Calculated properties

| Compound | System | Method | Remark | Result |
|---|---|---|---|---|
| gaseous Te(tBu)Cl | name: (tert-butyl)chlorotellurium | PBE0-D3(BJ)//ωB97X-D3(BJ) | not checked against measurements | vertical ionization energy 7.96 eV; adiabatic ionisation energy 7.87 eV; E(neutral) − E(anion) with both at the neutral equilibrium geometry 0.41 eV; EA_ad 1.49 eV; anion vertical electron detachment energy (VEDE) 2.52 eV |
| gaseous MgPhCl | name: chloro(phenyl)magnesium | ωB97M-V//ωB97X-D3(BJ) | not checked against measurements | vertical ionization energy 9.07 eV; adiabatic ionisation potential (AIP) for forming the rearranged cation 8.30 eV; E(neutral) − E(anion) with both at the neutral equilibrium geometry 0.07 eV; EA_ad 0.68 eV; anion vertical electron detachment energy (VEDE) 1.35 eV |
| gaseous SiMe3(hfac) | name: (hexafluoroacetylacetonato)trimethylsilane | ωB97M-V//ωB97X-D3(BJ) | not checked against measurements | vertical ionization energy 10.11 eV; first adiabatic ionization energy (cation fragmented but still loosely held together) 8.50 eV; E(neutral) − E(anion) with both at the neutral equilibrium geometry 0.93 eV; EA_ad 1.59 eV; anion vertical electron detachment energy (VEDE) 2.11 eV |
| gaseous Co(vtms)(CO)(NO) | name: carbonyl(nitrosyl)(vinyltrimethylsilane)cobalt | PBE0-D3(BJ)//ωB97X-D3(BJ) | not checked against measurements | vertical ionization energy 7.25 eV; adiabatic ionisation potential (AIP) for forming the rearranged cation 6.91 eV; anion vertical electron detachment energy (VEDE) 1.74 eV |
| gaseous La(NCO)3 | name: tris(isocyanato)lanthanum | ωB97M-V//ωB97X-D3(BJ) | not checked against measurements | vertical ionization energy 10.61 eV; adiabatic ionisation energy 9.70 eV; E(neutral) − E(anion) with both at the neutral equilibrium geometry 1.37 eV; EA_ad 1.51 eV; anion vertical electron detachment energy (VEDE) 1.74 eV |
| gaseous VCl3(OtBu) | name: (tert-butoxo)trichlorovanadium | B2GP-PLYP-D3(BJ)//ωB97X-D3(BJ) | not checked against measurements | vertical ionization energy 7.60 eV; adiabatic ionisation energy 7.41 eV; E(neutral) − E(anion) with both at the neutral equilibrium geometry 2.27 eV; EA_ad 2.92 eV; anion vertical electron detachment energy (VEDE) 3.36 eV |
| gaseous TaF4(NiPr2) | name: (diisopropylamido)tetrafluorotantalum | r2SCAN-D4//ωB97X-D3(BJ) | not checked against measurements | vertical ionization energy 9.15 eV; E(neutral) − E(anion) with both at the neutral equilibrium geometry 0.26 eV; EA_ad 0.52 eV; anion vertical electron detachment energy (VEDE) 1.26 eV |
| gaseous TiH(vinyl)3 | name: hydridotrivinyltitanium | PBE0-D3(BJ)//ωB97X-D3(BJ) | not checked against measurements | vertical ionization energy 9.01 eV; adiabatic ionisation potential (AIP) for forming the rearranged cation 5.58 eV; adiabatic electron affinity (rearranged anion) 1.02 eV; vertical detachment energy of the isomerized anion 1.65 eV |
| gaseous W(CO)4(PMe3) | name: tetracarbonyl(trimethylphosphine)tungsten | r2SCAN-D4//ωB97X-D3(BJ) | not checked against measurements | vertical ionization energy 7.54 eV; adiabatic ionisation energy 7.42 eV; E(neutral) − E(anion) with both at the neutral equilibrium geometry 1.47 eV; EA_ad 1.76 eV; anion vertical electron detachment energy (VEDE) 1.94 eV |
| gaseous VH(NHMe)3 | name: hydridotris(methylamido)vanadium | ωB97M-V//ωB97X-D3(BJ) | not checked against measurements; unsure, as CCSD(T) disagrees | vertical ionization energy 7.23 eV; adiabatic ionisation energy 6.53 eV |
| gaseous W(CO)4(NMe3) | name: tetracarbonyl(trimethylamine)tungsten | B2GP-PLYP-D3(BJ)//ωB97X-D3(BJ) | not checked against measurements | vertical ionization energy 7.47 eV; adiabatic ionisation potential (AIP) for forming the rearranged cation 7.24 eV; E(neutral) − E(anion) with both at the neutral equilibrium geometry 0.81 eV; EA_ad 1.17 eV; anion vertical electron detachment energy (VEDE) 1.53 eV |
| gaseous Zr(OMe)3(OSiMe3) | name: trimethoxo(trimethylsiloxo)zirconium | B2GP-PLYP-D3(BJ)//ωB97X-D3(BJ) | not checked against measurements | vertical ionization energy 9.62 eV; adiabatic ionisation energy 8.71 eV |
| gaseous Cr(C2H4)(CO)4 | name: tetracarbonyl(ethylene)chromium | r2SCAN-D4//ωB97X-D3(BJ) | not checked against measurements; this method's vertical and adiabatic electronic energies are in an impossible order, so at least one is poor | vertical ionization energy 8.03 eV |
| gaseous Cu(nacnac)(OH2) | name: aqua(N,N'-dimethyl-2,4-pentanediiminato)copper | B2GP-PLYP-D3(BJ)//ωB97X-D3(BJ) | not checked against measurements; spin-contaminated | vertical ionization energy 6.44 eV |
| gaseous VCp(OH) | name: (cyclopentadienyl)(hydroxo)vanadium | PBE0-D3(BJ)//ωB97X-D3(BJ) | not checked against measurements | vertical ionization energy 7.02 eV; adiabatic ionisation energy 6.87 eV |
| gaseous Y(NH2)(NMe2)2 | name: amidobis(dimethylamido)yttrium | CCSD(T)//ωB97X-D3(BJ) | not checked against measurements | vertical ionization energy 7.59 eV; adiabatic ionisation energy 7.07 eV; EA_ad 0.42 eV; anion vertical electron detachment energy (VEDE) 0.68 eV |
| gaseous MnCp(CO)(OH2) | name: aqua(carbonyl)(cyclopentadienyl)manganese | PBE0-D3(BJ)//ωB97X-D3(BJ) | not checked against measurements; a ground state's spin is unsure | vertical ionization energy 6.06 eV; adiabatic ionisation energy 5.59 eV; E(neutral) − E(anion) with both at the neutral equilibrium geometry 0.28 eV; adiabatic electron affinity (AEA) with the anion as a loose complex of fragments 0.86 eV |
| gaseous AsMe2(OiPr) | name: isopropoxydimethylarsine | CCSD(T)//ωB97X-D3(BJ) | not checked against measurements | vertical ionization energy 8.79 eV; adiabatic ionisation energy 8.04 eV |
| gaseous Cu(nacnac)(PF3) | name: (N,N'-dimethyl-2,4-pentanediiminato)(trifluorophosphine)copper | r2SCAN-D4//ωB97X-D3(BJ) | not checked against measurements | vertical ionization energy 6.79 eV; adiabatic ionisation energy 6.71 eV; EA_ad 0.09 eV; anion vertical electron detachment energy (VEDE) 2.44 eV |
| gaseous TeH(hmds) | name: (bis(trimethylsilyl)amido)hydridotellurium | PBE0-D3(BJ)//ωB97X-D3(BJ) | not checked against measurements | vertical ionization energy 7.90 eV; adiabatic ionisation energy 7.10 eV; EA_ad 1.02 eV; anion vertical electron detachment energy (VEDE) 2.38 eV |
| gaseous Ni(OH)(dmap) | name: (1-dimethylamino-2-propoxo)(hydroxo)nickel | B2GP-PLYP-D3(BJ)//ωB97X-D3(BJ) | not checked against measurements; an electronic state is unsure | vertical ionization energy 8.99 eV |
| gaseous Mg(NEtMe)2 | name: bis(ethylmethylamido)magnesium | B2GP-PLYP-D3(BJ)//ωB97X-D3(BJ) | not checked against measurements | vertical ionization energy 7.18 eV; adiabatic ionisation energy 6.94 eV; EA_ad 0.27 eV; anion vertical electron detachment energy (VEDE) 0.99 eV |
| gaseous NbF5(NMe3) | name: pentafluoro(trimethylamine)niobium | r2SCAN-D4//ωB97X-D3(BJ) | not checked against measurements | vertical ionization energy 10.68 eV; first adiabatic ionization energy (cation fragmented but still loosely held together) 8.42 eV; E(neutral) − E(anion) with both at the neutral equilibrium geometry 0.54 eV; EA_ad 1.07 eV; anion vertical electron detachment energy (VEDE) 1.58 eV |
| gaseous CoCp(C2Me2)(CO) | name: (2-butyne)(carbonyl)(cyclopentadienyl)cobalt | B2GP-PLYP-D3(BJ)//ωB97X-D3(BJ) | not checked against measurements; the double hybrid and the other functionals disagree | vertical ionization energy 7.70 eV |
| gaseous Mg(EtCp)F | name: (ethylcyclopentadienyl)fluoromagnesium | CCSD(T)//ωB97X-D3(BJ) | not checked against measurements | vertical ionization energy 8.81 eV; adiabatic ionisation energy 8.40 eV; EA_ad 0.20 eV; anion vertical electron detachment energy (VEDE) 0.96 eV |
| gaseous SbCl2(OSiMe3) | name: dichloro(trimethylsiloxo)antimony | PBE0-D3(BJ)//ωB97X-D3(BJ) | not checked against measurements | vertical ionization energy 9.75 eV; adiabatic ionisation energy 9.06 eV; EA_ad 1.58 eV; anion vertical electron detachment energy (VEDE) 3.20 eV |
| gaseous ScPhCl2 | name: dichloro(phenyl)scandium | CCSD(T)//ωB97X-D3(BJ) | not checked against measurements | vertical ionization energy 9.71 eV; adiabatic ionisation potential (AIP) for forming the rearranged cation 8.09 eV; E(neutral) − E(anion) with both at the neutral equilibrium geometry 0.91 eV; adiabatic electron affinity (rearranged anion) 1.38 eV; vertical detachment energy of the isomerized anion 1.68 eV |
| gaseous La(vinyl)3 | name: trivinyllanthanum | CCSD(T)//ωB97X-D3(BJ) | not checked against measurements | vertical ionization energy 8.36 eV; adiabatic ionisation potential (AIP) for forming the rearranged cation 4.74 eV; E(neutral) − E(anion) with both at the neutral equilibrium geometry 0.33 eV; EA_ad 0.49 eV; anion vertical electron detachment energy (VEDE) 0.61 eV |
| gaseous Cr(CO)4(N2) | name: tetracarbonyl(dinitrogen)chromium | PBE0-D3(BJ)//ωB97X-D3(BJ) | - | vertical ionization energy 8.00 eV |
| gaseous YCl3(py) | name: trichloro(pyridine)yttrium | r2SCAN-D4//ωB97X-D3(BJ) | not checked against measurements | vertical ionization energy 9.66 eV; adiabatic ionisation energy 9.38 eV; E(neutral) − E(anion) with both at the neutral equilibrium geometry 1.07 eV; EA_ad 1.59 eV; anion vertical electron detachment energy (VEDE) 1.90 eV |
| gaseous Co(CF3)(CO)3 | name: tricarbonyl(trifluoromethyl)cobalt | PBE0-D3(BJ)//ωB97X-D3(BJ) | not checked against measurements; the double hybrid and the other functionals disagree; a ground state's spin is unsure | vertical ionization energy 8.29 eV; EA_ad 2.32 eV |
| gaseous GeH(NMe2)2 | name: bis(dimethylamido)hydridogermanium | CCSD(T)//ωB97X-D3(BJ) | not checked against measurements | vertical ionization energy 6.55 eV; adiabatic ionisation energy 5.76 eV; E(neutral) − E(anion) with both at the neutral equilibrium geometry 0.80 eV; EA_ad 1.68 eV; anion vertical electron detachment energy (VEDE) 2.66 eV |